DFT results

- WNi3P2 (space group P21/m): GGA-PBE mass per unit volume 9.75 g/cm3, energy above the lowest-energy combination of other phases 29 meV per atom, cohesive energy 5.36 eV/atom, DOS at EF 0.38 per eV per atom
- K2Ti3F11 (space group Amm2): r2SCAN+U mass per unit volume 2.67 g/cm3
- Rb2NaTlTe4 (space group P-6m2): r2SCAN+rVV10 mass per unit volume 4.53 g/cm3, energy above the lowest-energy combination of other phases 86 meV per atom, cohesive energy 2.61 eV/atom
- Ba3Ta2O8 (space group R-3m): GGA-PBE mass per unit volume 6.41 g/cm3, energy above the lowest-energy combination of other phases 22 meV per atom, cohesive energy 6.59 eV/atom
- Cs2GdMn(CN)6 (space group Fm-3m): r2SCAN meta-GGA mass per unit volume 3.29 g/cm3, energy above the lowest-energy combination of other phases 63 meV per atom, cohesive energy 5.68 eV/atom
- lithium calcium germanate (space group Pmn2_1): r2SCAN meta-GGA mass per unit volume 3.49 g/cm3, energy above the lowest-energy combination of other phases 13 meV per atom, cohesive energy 5.00 eV/atom
- MgScS2 (space group P-3m1): r2SCAN meta-GGA mass per unit volume 3.10 g/cm3, energy above the lowest-energy combination of other phases 89 meV per atom, cohesive energy 4.72 eV/atom, DOS at EF 0.45 per eV per atom
- Rb2OsO4 (space group C2/m): GGA-PBE mass per unit volume 4.69 g/cm3, energy above the lowest-energy combination of other phases -22 meV per atom, cohesive energy 4.61 eV/atom
- MoPoCl2 (space group Cm): r2SCAN+U+rVV10 mass per unit volume 5.51 g/cm3
- RuTcI4Cl2 (space group C2/m): r2SCAN+rVV10 mass per unit volume 5.25 g/cm3, energy above the lowest-energy combination of other phases 12 meV per atom, cohesive energy 3.15 eV/atom
- Li2Sr2BN3 (space group P-6m2): r2SCAN meta-GGA mass per unit volume 3.01 g/cm3, energy above the lowest-energy combination of other phases 141 meV per atom, cohesive energy 4.25 eV/atom
- CsAlTiO4 (space group F-43m): r2SCAN meta-GGA mass per unit volume 3.25 g/cm3, energy above the lowest-energy combination of other phases 30 meV per atom, cohesive energy 5.95 eV/atom
- PbMo2O6 (space group P4/mmm): r2SCAN meta-GGA mass per unit volume 6.95 g/cm3, cohesive energy 5.40 eV/atom, DOS at EF 0.274 per eV per atom
- ilmenite-type NiMnO3 (space group R-3): r2SCAN+rVV10 mass per unit volume 5.83 g/cm3, energy above the lowest-energy combination of other phases -59 meV per atom, cohesive energy 5.19 eV/atom
- Sr2Cr(BO3)2 (space group C2/m): r2SCAN+rVV10 mass per unit volume 4.41 g/cm3, cohesive energy 6.25 eV/atom
- Cs3AgTe (space group P3m1): r2SCAN+rVV10 mass per unit volume 3.98 g/cm3, energy above the lowest-energy combination of other phases 113 meV per atom, cohesive energy 2.24 eV/atom
- TlFeO2 (space group R-3c): r2SCAN+rVV10 mass per unit volume 7.77 g/cm3, cohesive energy 4.62 eV/atom
- LiLaSnP2 (space group R3m): r2SCAN meta-GGA mass per unit volume 4.18 g/cm3, cohesive energy 3.99 eV/atom
- MoBeB2 (space group R-3m): GGA-PBE mass per unit volume 6.21 g/cm3, energy above the lowest-energy combination of other phases 288 meV per atom, cohesive energy 5.69 eV/atom, DOS at EF 0.32 per eV per atom
- PbPtF6 (space group R-3m): GGA-PBE mass per unit volume 7.40 g/cm3, energy above the lowest-energy combination of other phases 23 meV per atom, cohesive energy 3.70 eV/atom; vs experimental value: density 7.98 g/cm³ (BaGeF6 type, powder)
- skippenite (Bi2TeSe2) (space group R-3m): r2SCAN+rVV10 mass per unit volume 7.55 g/cm3, energy above the lowest-energy combination of other phases 41 meV per atom, cohesive energy 2.95 eV/atom; vs experimental value: density 7.94 g/cm³ (skippenite, calculated from X-ray cell)
- cupric nitrate (space group P2_1/c): r2SCAN meta-GGA mass per unit volume 2.37 g/cm3, energy above the lowest-energy combination of other phases 29 meV per atom, cohesive energy 3.73 eV/atom
- LaNiZn4Ge2 (space group P4/mmm): r2SCAN meta-GGA mass per unit volume 7.10 g/cm3, energy above the lowest-energy combination of other phases 66 meV per atom, cohesive energy 3.16 eV/atom, DOS at EF 0.30 per eV per atom
- RhSCl (space group P-3m1): r2SCAN+rVV10 mass per unit volume 5.06 g/cm3, energy above the lowest-energy combination of other phases -21 meV per atom, cohesive energy 4.20 eV/atom
- ScPt2B (space group P6_222): r2SCAN meta-GGA mass per unit volume 12.29 g/cm3, cohesive energy 6.40 eV/atom, DOS at EF 0.16 per eV per atom
- double perovskite barium lutetium tantalate: r2SCAN meta-GGA mass per unit volume 8.19 g/cm3, energy above the lowest-energy combination of other phases -100 meV per atom, cohesive energy 6.83 eV/atom
- aluminium tungstate (space group R3): r2SCAN meta-GGA mass per unit volume 4.60 g/cm3, energy above the lowest-energy combination of other phases 50 meV per atom, cohesive energy 6.39 eV/atom; vs experimental value: Al2W3O12 (Pbcn): density 5080 kg/m³, or 5.08 g/cm³
- Ru2MoGa (space group Fm-3m): GGA-PBE mass per unit volume 10.60 g/cm3, energy above the lowest-energy combination of other phases 58 meV per atom, cohesive energy 5.73 eV/atom, DOS at EF 1.19 per eV per atom
- Mg2Hf5O12 (space group P-1): r2SCAN meta-GGA mass per unit volume 8.58 g/cm3, energy above the lowest-energy combination of other phases 42 meV per atom, cohesive energy 7.23 eV/atom
- Na4PtO4 (space group C2/m): r2SCAN meta-GGA mass per unit volume 4.98 g/cm3, energy above the lowest-energy combination of other phases 70 meV per atom, cohesive energy 3.64 eV/atom
- alpha-elemental boron (space group R-3m): GGA-PBE mass per unit volume 2.48 g/cm3, energy above the lowest-energy combination of other phases 0 meV per atom, cohesive energy 6.25 eV/atom; vs experimental value: B (phase not stated): cohesive energy 560 kJ/mol (sublimation enthalpy); B (rhombohedral, R-3m): density 2.4 g/cm³
- CdSc2HfO6 (space group R3): r2SCAN meta-GGA mass per unit volume 6.44 g/cm3, energy above the lowest-energy combination of other phases 34 meV per atom, cohesive energy 6.54 eV/atom